DFT results

| Formula | System | Method | Distance from the Au solute to the nearest Cu atom [Å] | Atoms-in-molecules (AIM) charge of the Au solute atom [e] | Voronoi atomic volume of segregated Au [Å³] |
|---|---|---|---|---|---|
| Au in the symmetric tilt Σ3(112)/[11̄0] GB of fcc Cu | most stable site, one solute atom per 0.63 nm² | r2SCAN | 2.59 | -0.57 | 12.9 |